{"formula": "amorphous InGaO_x (In/Ga = 1/1)", "case": "Ga atom (bonded to 5 O; 2.35 Å from the defect) at interstitial H (charge +1; as a hydroxyl; nearest metals Ga at 2.4 Å, Ga at 2.4 Å, In at 2.8 Å, In at 2.9 Å and Ga at 3.0 Å)", "xc": "r²SCAN", "remark": "not checked against measurements; a learned potential made the glass; includes a lasting rearrangement of the glass; without the cell's charged background, about 0.2 eV higher per unit of positive charge; with the core hole its sign may differ", "Ga 1s BE shift (initial state only) vs. mean Ga BE of the defect-free film [eV]": 0.15, "Ga 1s binding energy shift without final-state effects, relative to the same atom in the absence of the defect [eV]": 0.17}
{"formula": "amorphous multicomponent oxide with In, Ga and Zn cations in a mole ratio of 3:1:1", "case": "Ga atom (bonded to 4 O; 2.88 Å from the defect) at an O vacancy (charge 0; the missing O was bonded to 3 In and 1 Zn; nearest metals In at 1.8 Å, In at 2.1 Å, Zn at 2.4 Å, In at 2.4 Å and Ga at 2.9 Å)", "xc": "r²SCAN", "remark": "not checked against measurements; a learned potential made the glass; with the core hole its sign may differ", "Ga 1s BE shift (initial state only) vs. mean Ga BE of the defect-free film [eV]": 0.01, "Ga 1s binding energy shift without final-state effects, relative to the same atom in the absence of the defect [eV]": 0.31}
{"formula": "amorphous InGaO_x (In/Ga = 1/2)", "case": "Ga atom (bonded to 5 O; 3.44 Å from the defect) at interstitial H (charge -1; as H on metal; nearest metals Ga at 1.7 Å, Ga at 1.9 Å, In at 3.3 Å, Ga at 3.4 Å and Ga at 3.4 Å)", "xc": "r²SCAN", "remark": "not checked against measurements; a learned potential made the glass; usually not the lowest form at this charge; without the cell's charged background, about 0.2 eV higher per unit of positive charge; with the core hole its sign may differ", "Ga 1s BE shift (initial state only) vs. mean Ga BE of the defect-free film [eV]": 0.10, "Ga 1s binding energy shift without final-state effects, relative to the same atom in the absence of the defect [eV]": -0.12}
{"formula": "amorphous GaZnO_x (Ga/Zn = 2/1)", "case": "Ga atom (bonded to 4 O; 3.94 Å from the defect) at interstitial H (charge +1; as a hydroxyl; nearest metals Ga at 2.3 Å, Zn at 2.5 Å, Zn at 2.5 Å, Ga at 2.9 Å and Ga at 3.1 Å)", "xc": "r²SCAN", "remark": "not checked against measurements; a learned potential made the glass; without the cell's charged background, about 0.2 eV higher per unit of positive charge; with the core hole its sign may differ", "Ga 1s BE shift (initial state only) vs. mean Ga BE of the defect-free film [eV]": -0.07, "Ga 1s binding energy shift without final-state effects, relative to the same atom in the absence of the defect [eV]": 0.04}
{"formula": "amorphous GaZnO_x (Ga/Zn = 1/2)", "case": "Ga atom (bonded to 4 O; 3.57 Å from the defect) at interstitial H (charge -1; as H on metal; nearest metals Zn at 1.6 Å, Zn at 1.6 Å, Ga at 3.0 Å, Zn at 3.5 Å and Zn at 3.6 Å)", "xc": "r²SCAN", "remark": "not checked against measurements; a learned potential made the glass; usually not the lowest form at this charge; includes a lasting rearrangement of the glass; without the cell's charged background, about 0.2 eV higher per unit of positive charge; with the core hole its sign may differ", "Ga 1s BE shift (initial state only) vs. mean Ga BE of the defect-free film [eV]": 0.26, "Ga 1s binding energy shift without final-state effects, relative to the same atom in the absence of the defect [eV]": 0.17}
{"formula": "amorphous In-Ga-Zn oxide (In:Ga:Zn = 2:3:1)", "case": "Ga atom (bonded to 5 O; 3.88 Å from the defect) at interstitial H (charge -1; as H on metal; nearest metals Ga at 1.7 Å, Zn at 1.7 Å, Ga at 2.5 Å, In at 3.5 Å and In at 3.6 Å)", "xc": "r²SCAN", "remark": "not checked against measurements; a learned potential made the glass; usually not the lowest form at this charge; includes a lasting rearrangement of the glass; without the cell's charged background, about 0.2 eV higher per unit of positive charge; with the core hole its sign may differ", "Ga 1s BE shift (initial state only) vs. mean Ga BE of the defect-free film [eV]": 0.12, "Ga 1s binding energy shift without final-state effects, relative to the same atom in the absence of the defect [eV]": 0.29}
{"formula": "low-density a-InGaZnO4 model with ρ = 5.24 g·cm⁻³", "case": "Ga atom (bonded to 5 O; to 4 O without the defect; 3.21 Å from the defect) at an O vacancy (charge +2; the missing O was bonded to 1 In and 2 Ga; nearest metals Ga at 2.0 Å, In at 2.6 Å, Zn at 2.8 Å, Ga at 2.8 Å and Ga at 3.2 Å)", "xc": "r²SCAN", "remark": "not checked against measurements; a learned potential made the glass; includes a lasting rearrangement of the glass; without the cell's charged background, about 0.2 eV higher per unit of positive charge; with the core hole its sign may differ", "Ga 1s BE shift (initial state only) vs. mean Ga BE of the defect-free film [eV]": -0.14, "Ga 1s binding energy shift without final-state effects, relative to the same atom in the absence of the defect [eV]": -0.01}
{"formula": "amorphous multicomponent oxide with In, Ga and Zn cations in a mole ratio of 1:4:1", "case": "Ga atom (bonded to 4 O; to 5 O without the defect; 2.97 Å from the defect) at interstitial H (charge +1; as a hydroxyl; nearest metals Ga at 2.4 Å, In at 2.8 Å, Ga at 2.8 Å, Ga at 3.0 Å and In at 3.1 Å)", "xc": "r²SCAN", "remark": "not checked against measurements; a learned potential made the glass; without the cell's charged background, about 0.2 eV higher per unit of positive charge; with the core hole its sign may differ", "Ga 1s BE shift (initial state only) vs. mean Ga BE of the defect-free film [eV]": -0.25, "Ga 1s binding energy shift without final-state effects, relative to the same atom in the absence of the defect [eV]": 0.09}
{"formula": "amorphous InGaO_x (In/Ga = 2/1)", "case": "Ga atom (neighbours O at 1.82, 1.85 and 1.86 Å; H at 1.57 Å; nearest metal Ga at 3.14 Å; 1.57 Å from the defect) at an O vacancy holding one H (charge -1; as H on metal; the missing O was bonded to 1 In and 2 Ga; nearest metals In at 1.7 Å, Ga at 1.9 Å, Ga at 2.4 Å, In at 3.2 Å and Ga at 3.4 Å)", "xc": "r²SCAN", "remark": "not checked against measurements; a learned potential made the glass; it may ionize in a larger cell; metals trap two of the electrons, and in HSE06 such forms are almost never as stable as charge +1; without the cell's charged background, about 0.2 eV higher per unit of positive charge; with the core hole its sign may differ", "Ga 1s BE shift (initial state only) vs. mean Ga BE of the defect-free film [eV]": -0.16, "Ga 1s binding energy shift without final-state effects, relative to the same atom in the absence of the defect [eV]": -0.05}
{"formula": "amorphous multicomponent oxide with In, Ga and Zn cations in a mole ratio of 3:2:1", "case": "Ga atom (bonded to 4 O; 2.74 Å from the defect) at interstitial H (charge -1; as H on metal; nearest metals In at 1.8 Å, Zn at 2.1 Å, Ga at 2.7 Å, Zn at 3.1 Å and Ga at 3.5 Å)", "xc": "r²SCAN", "remark": "not checked against measurements; a learned potential made the glass; usually not the lowest form at this charge; without the cell's charged background, about 0.2 eV higher per unit of positive charge; with the core hole its sign may differ", "Ga 1s BE shift (initial state only) vs. mean Ga BE of the defect-free film [eV]": -0.27, "Ga 1s binding energy shift without final-state effects, relative to the same atom in the absence of the defect [eV]": -0.24}
{"formula": "amorphous InGaO_x (In/Ga = 1/5)", "case": "Ga atom (bonded to 4 O; 3.71 Å from the defect) (the lower in shift of 2 such) at interstitial H (charge +1; as a hydroxyl; nearest metals Ga at 2.5 Å, Ga at 2.6 Å, In at 2.8 Å, Ga at 2.8 Å and In at 2.9 Å)", "xc": "r²SCAN", "remark": "not checked against measurements; a learned potential made the glass; without the cell's charged background, about 0.2 eV higher per unit of positive charge; with the core hole its sign may differ", "Ga 1s BE shift (initial state only) vs. mean Ga BE of the defect-free film [eV]": 0.07, "Ga 1s binding energy shift without final-state effects, relative to the same atom in the absence of the defect [eV]": -0.07}
{"formula": "amorphous GaZnO_x (Ga/Zn = 1/1)", "case": "Ga atom (bonded to 5 O; to 4 O without the defect; 2.55 Å from the defect) at interstitial H (charge -1; as a hydroxyl; nearest metals Zn at 2.4 Å, Zn at 2.5 Å, Ga at 2.6 Å, Ga at 2.8 Å and Zn at 3.0 Å)", "xc": "r²SCAN", "remark": "not checked against measurements; a learned potential made the glass; metals trap two of the electrons; includes a lasting rearrangement of the glass; without the cell's charged background, about 0.2 eV higher per unit of positive charge; with the core hole its sign may differ", "Ga 1s BE shift (initial state only) vs. mean Ga BE of the defect-free film [eV]": 0.06, "Ga 1s binding energy shift without final-state effects, relative to the same atom in the absence of the defect [eV]": -0.15}
{"formula": "amorphous GaZnO_x (Ga/Zn = 5/1)", "case": "Ga atom (bonded to 4 O; 3.30 Å from the defect) at an O vacancy holding two H (charge +2; as one H on metal and a hydroxyl; the missing O was bonded to 2 Ga and 1 Zn; nearest metals Ga at 1.8 Å, Ga at 2.1 Å, Zn at 2.5 Å, Ga at 2.9 Å and Ga at 3.1 Å)", "xc": "r²SCAN", "remark": "not checked against measurements; a learned potential made the glass; without the cell's charged background, about 0.2 eV higher per unit of positive charge; with the core hole its sign may differ", "Ga 1s BE shift (initial state only) vs. mean Ga BE of the defect-free film [eV]": 0.23, "Ga 1s binding energy shift without final-state effects, relative to the same atom in the absence of the defect [eV]": 0.20}
{"formula": "amorphous multicomponent oxide with In, Ga and Zn cations in a mole ratio of 1:2:1", "case": "Ga atom (bonded to 6 O; to 5 O without the defect; 3.85 Å from the defect) at interstitial H (charge -1; as H on metal; nearest metals Ga at 1.6 Å, Zn at 2.1 Å, In at 2.8 Å, Zn at 3.0 Å and Zn at 3.2 Å)", "xc": "r²SCAN", "remark": "not checked against measurements; a learned potential made the glass; usually not the lowest form at this charge; without the cell's charged background, about 0.2 eV higher per unit of positive charge; with the core hole its sign may differ", "Ga 1s BE shift (initial state only) vs. mean Ga BE of the defect-free film [eV]": -0.19, "Ga 1s binding energy shift without final-state effects, relative to the same atom in the absence of the defect [eV]": -0.27}
{"formula": "amorphous multicomponent oxide with In, Ga and Zn cations in a mole ratio of 1:1:2", "case": "Ga atom (with a share of the trapped electrons; neighbours O at 1.85 and 1.86 Å; nearest metal In at 2.76 Å; 2.73 Å from the defect) at an O vacancy (charge 0; the missing O was bonded to 1 In and 2 Zn; nearest metals Zn at 1.9 Å, Zn at 2.0 Å, Ga at 2.7 Å, In at 2.7 Å and Zn at 3.5 Å)", "xc": "r²SCAN", "remark": "not checked against measurements; a learned potential made the glass; with the core hole its sign may differ", "Ga 1s BE shift (initial state only) vs. mean Ga BE of the defect-free film [eV]": 0.61, "Ga 1s binding energy shift without final-state effects, relative to the same atom in the absence of the defect [eV]": 0.61}
{"formula": "amorphous Ga2O3", "case": "Ga atom (bonded to 4 O; 3.40 Å from the defect) at an O vacancy holding one H (charge -1; as H on metal; the missing O was bonded to 3 Ga; nearest metals Ga at 2.0 Å, Ga at 2.0 Å, Ga at 2.6 Å, Ga at 2.7 Å and Ga at 3.0 Å)", "xc": "r²SCAN", "remark": "not checked against measurements; a learned potential made the glass; metals trap two of the electrons; without the cell's charged background, about 0.2 eV higher per unit of positive charge; with the core hole its sign may differ", "Ga 1s BE shift (initial state only) vs. mean Ga BE of the defect-free film [eV]": -0.03, "Ga 1s binding energy shift without final-state effects, relative to the same atom in the absence of the defect [eV]": -0.14}
{"formula": "amorphous multicomponent oxide with In, Ga and Zn cations in a mole ratio of 1:3:2", "case": "Ga atom (bonded to 4 O; 2.67 Å from the defect) at interstitial H (charge -1; as a hydroxyl; nearest metals Zn at 2.6 Å, Zn at 2.7 Å, Ga at 2.7 Å, In at 2.8 Å and Ga at 2.9 Å)", "xc": "r²SCAN", "remark": "not checked against measurements; a learned potential made the glass; metals trap two of the electrons, and in HSE06 such forms are almost never as stable as charge +1; without the cell's charged background, about 0.2 eV higher per unit of positive charge; with the core hole its sign may differ", "Ga 1s BE shift (initial state only) vs. mean Ga BE of the defect-free film [eV]": 0.24, "Ga 1s binding energy shift without final-state effects, relative to the same atom in the absence of the defect [eV]": 0.15}
{"formula": "amorphous GaZnO_x (Ga/Zn = 1/5)", "case": "Ga atom (bonded to 4 O; 3.33 Å from the defect) at interstitial H (charge -1; as a hydroxyl; nearest metals Zn at 2.3 Å, Zn at 2.4 Å, Zn at 2.5 Å, Ga at 2.5 Å and Zn at 2.7 Å)", "xc": "r²SCAN", "remark": "not checked against measurements; a learned potential made the glass; metals trap two of the electrons, and in HSE06 such forms are almost never as stable as charge +1; includes a lasting rearrangement of the glass; without the cell's charged background, about 0.2 eV higher per unit of positive charge; with the core hole its sign may differ", "Ga 1s BE shift (initial state only) vs. mean Ga BE of the defect-free film [eV]": 0.10, "Ga 1s binding energy shift without final-state effects, relative to the same atom in the absence of the defect [eV]": -0.14}